DFT results

- Bi3K3TeS2Se3 (space group Cm, No. 8): optB86b-vdW mean atomic volume 30.1 Å³ per atom
- LaAl (space group Pm-3m, No. 221): r2SCAN+D3(BJ) density of states within about 0.2 eV of the Fermi energy 0.294 states/eV per atom, average band velocity magnitude at EF 5.327 10⁵ m/s, polarization-averaged intraband plasma energy 3.150 eV, ⟨ρλ⟩ (orientational average) 35.54 10⁻¹⁶ Ω m²
- SnMgSe2 (space group P63mc): DD-PBE0 calculated minimum direct band gap 2.133 eV
- TaNbCo6Al4 (space group I4/mmm): LDA density of states within about 0.4 eV of the Fermi energy 0.612 states/eV per atom
- InClBr2 (space group P1): rVV10 ΔHf -1.15 eV atom⁻¹
- IrMoTa2 (space group Fm-3m, No. 225), using the Ta2NbIr cell parameters: r2SCAN lowest zone-center optical phonon frequency (negative if imaginary) 125.7 cm-1
- AlGaIn2SbP3 (space group P1, No. 1): PBEsol mean atomic volume 24.6 Å³ per atom
- Sc2Ag3 (space group I4/mmm), at 10 GPa: optB88-vdW calculated E_gap 0.00 eV
- PtPdTe2 (space group Pmmm, No. 47): LDA density of states within about 0.2 eV of the Fermi energy 0.186 states/eV per atom, average band velocity magnitude at EF 4.927 10⁵ m/s
- Al3InN3P (space group P3m1, No. 156): r2SCAN+D4 calculated E_gap 0.00 eV
- VCa2O3 (space group Immm, No. 71): HISS me* 0.91 m_0
- InYN2 (space group I-42d, No. 122): MACE-MPA-0 (machine-learned potential) elastic tensor component C44 52.32 GPa, polycrystalline Poisson's ratio ν (Hill average) 0.362, polycrystalline longitudinal elastic wave velocity vl 5.087 km/s, transverse elastic wave velocity in the polycrystal 2.364 km/s, θD^el 305.4 K
- KCuH2 (space group C2/m), +3% uniaxial strain along [001]: r2SCAN calculated minimum direct band gap 1.760 eV
- SnAg2STeSe (space group Cc, No. 9): PBEsol transverse elastic wave velocity in the polycrystal 1.507 km/s, θD^el 168.1 K
- Al2CdZnBr8 (space group P1, No. 1): HSE06+D3(BJ) (remark: without LO-TO splitting) highest-frequency Γ mode without LO–TO splitting 453 cm-1
- Ti4Zn (space group I4/mmm): HSE06 (remark: doubtful: it relaxed to a cell whose proportions differ from the given one's by over 8%) density of states within about 0.2 eV of the Fermi energy 0.744 states/eV per atom
- CuGdO2 (space group P63/mmc, No. 194), biaxial ε∥ = -1%, (0001) plane: PBEsol net spin moment 1.75 Bohr magnetons per atom
- AlYSc2N4 (space group P3m1, No. 156): DD-PBE0 calculated minimum direct band gap 2.921 eV
- AlCuSeS (space group Cc, No. 9): PBEsol ΔHf -0.72 eV atom⁻¹
- MoReTaP3 (space group Cm, No. 8): PBEsol bulk modulus K 240 GPa
- Cu4Pt5 (space group I4/mmm, No. 139): SG4 calculated E_gap 0.00 eV
- MoNi2 (space group Fd-3m), on the lattice of NbNi2: HSEsol calculated E_gap 0.00 eV
- InScS2 (space group R3m, No. 160), biaxial ε∥ = -1.2%, (0001) plane: HSE06 calculated E_gap 0.80 eV
- ZnIn2Zr3 (space group P4/mmm, No. 123): r2SCAN+SOC mean atomic volume 20.7 Å³ per atom